Calculated properties

compound	space group	system	method	remark	result
Ag4IrCu3	No. 12	-	SG4	-	D(E) averaged from about 0.2 eV below to about 0.2 eV above EF 0.420 states/eV per atom
Nb8Re	I4/mmm	-	DFT-PBEsol	-	lattice constant a 9.771 angstrom; cell length c 3.222 angstrom; ρ_calc 10.04 g/cm^3; ⟨dNN⟩ 2.781 angstrom
Mn2Co21B6	No. 225	under an applied pressure of 6 GPa	DFT-r2SCAN	-	D(E) averaged from about 0.4 eV below to about 0.4 eV above EF 0.920 states/eV per atom; spin polarization P close to the Fermi level -51.76 %; maximum local spin moment 3.448 Bohr magnetons
Cd3Cu3TeS3Se2	No. 8	-	SevenNet-l3i5 (machine-learned potential)	without LO-TO splitting	highest optical phonon frequency at Γ 299 cm^-1
CaLaSe2	No. 123	-	DFT (LDA)	-	Debye temperature from elastic constants 304.5 K
KNaLiCu3P2	No. 160	-	PET-MAD-S 1.6+D3(BJ) (machine-learned potential)	-	E_form -0.43 eV atom⁻¹
Cs2Rb2HgSb2	R-3m	-	DFT-r2SCAN	-	E_form -0.58 eV atom⁻¹
Ta2Mo2CN3	No. 156	under uniaxial strain of +1% in the [0001] direction, other dimensions fixed	DFT-r2SCAN	-	⟨dNN⟩ 2.204 angstrom; shortest C–neighbor distance in the first coordination shell 2.181 angstrom; first-shell C bond distance (max.) 2.249 angstrom
Zr2Ru3PtSi2Ge	Amm2	-	DFT-r2SCAN	-	E_form -0.75 eV atom⁻¹
Mo4WAl	No. 12	under biaxial strain of -2% in the (001) plane	DFT-HSE06	-	average volume per atom 15.0 Å³/atom
Ca2TiS2Se2	I4/mmm	-	DFT-r2SCAN	-	E_form -1.80 eV atom⁻¹
Mg5BeNiS8	No. 71	-	DFT-HSE06	-	calculated Eg 1.09 eV